Crystal; Space group; System; measured; Functional; Remark; Result
MnZnTe2; R3m; neutral tellurium on the manganese site, 28 atoms per supercell, pure elements as reference; -; MACE-MPA-0 (machine-learned potential); not the ground state; formation enthalpy 1.07 eV
ordered In0.5Ga0.5S0.375Se0.625; Pm; -; -; PBE+D3(BJ); -; hole effective mass m_h* harmonically averaged over directions 0.209 mₑ
MgSn2O3(0 1 0) slab; P21/m; 6.0 Å thick film; -; HSE06@PBE; -; E_vac − E_VBM 5.26 eV
TiWAl6; P4/mmm; Mo substituting for W, 1 in 4; -; PBEsol; -; DOS within ~0.4 eV of E_F 0.365 states/eV per atom
PbSnTe2; P-1; neutral vacancy on the lead sublattice, 32 atoms per supercell, pure elements as reference; -; MACE-MPA-0 (machine-learned potential); -; formation enthalpy 0.91 eV
TiMo3S8; P-6m2; neutral vacancy on the molybdenum sublattice (site 1 of 2), 36-atom supercell; -; PBE+D3(BJ); -; "mean outward relaxation of the nearest neighbours around the defect 0.053 Å; greatest distance moved by any host atom 0.102 Å"
HgAl2S4; Fd-3m; Co substituting for Al, 25% Co; -; PBE; -; "unit-cell edge length a 10.28 Å; mean dopant-site bond length (CN = 6) 2.331 Å; change in cell volume per atom -3.439 %"
Ta2O5(0 1 0) slab; Cmmm; 19.4 Å thick film; Ta2O5 (phase not stated): electron affinity = 3.3 eV; PBE0@PBE; -; conduction band minimum below the vacuum level 3.70 eV
RhCuAl4(1 0 0) slab; I422; 6.0 Å thick film; -; PBEsol; -; work function Φ 4.37 eV
MgCuAl2; Cmcm; (001) surface, 3.5 Å film; -; PBEsol; -; computed VBM–CBM gap 0.00 eV
Ag2F(11-20) slab; P-3m1; 4.3 Å thick film; -; LDA; -; surface energy 1.06 J/m2
LaZn3PbSi; P63/mmc; -; -; r2SCAN; -; volume 21.1 Å³/atom
Ag; -; gold substitutional, 1 out of 27; -; optB88-vdW; doubtful: it includes the strain energy of another functional's geometry; energy of substitution -0.20 eV
NiAl(0 0 1) slab; P213; 11.6 Å thick film; -; PBE; -; "average nearest-neighbor distance ⟨d_NN⟩ 2.414 Å; height difference between the highest and lowest nuclei in the film 9.959 Å; shortest interatomic distance 2.373 Å"
fluorite CdF2; Fm-3m; (110) surface, 7.7 Å film; -; PBE; -; surface energy 0.48 J/m2
FeB-type YNi; -; -; -; MACE-MPA-0 (machine-learned potential); -; ΔE_f -0.43 eV per atom
ordered MoS1.5Te0.5; P3m1; -; -; rVV10; -; "unit-cell edge length a 3.306 Å; lattice parameter c 12.86 Å"
TaAs2; C2/m; neutral vacancy on the arsenic sublattice (6-fold site), 36-atom supercell at -0.8% equibiaxial strain parallel to (010), As-rich growth conditions; -; PBEsol; -; formation enthalpy 2.83 eV
WP(11-20) slab; P-6m2; 9.6 Å thick film; -; PBEsol; -; DOS within ~0.2 eV of E_F 0.723 states/eV per atom
Y4Ti3NiO12; P-1; -; -; r2SCAN+rVV10; "not the ground state; doubtful"; "DOS within ~0.4 eV of E_F 0.265 states/eV per atom; spin polarisation of the electronic states near the Fermi level 21.02 %"
rock-salt ZrN(0 0 1) slab; Fm-3m; 20.4 Å thick film; ZrN (Fm-3m): work function = 3.9 eV; WC; -; work function Φ 2.13 eV
ordered In0.5Al0.5P0.75As0.25; Cmm2; -; -; PBE; -; "ρ_calc 3.885 g/cm3; average nearest-neighbor distance ⟨d_NN⟩ 2.458 Å; unit-cell edge length a 8.149 Å; lattice parameter b 8.180 Å; lattice parameter c 5.789 Å; Al–neighbour distance averaged over the 4 closest atoms 2.428 Å"
ordered SnZr0.5Ti0.5O3; P4mm; -; -; PBEsol; -; "hole effective mass m_h* harmonically averaged over directions 0.476 mₑ; maximum phonon frequency at Γ (simulation cell) 770.1 1/cm"
rutile TiO2(0 0 1) slab; P42/mnm; 8.9 Å thick film; bulk TiO2 (rutile, P42/mnm): band gap = 3.0 eV (direct); PBEsol; -; computed VBM–CBM gap 2.46 eV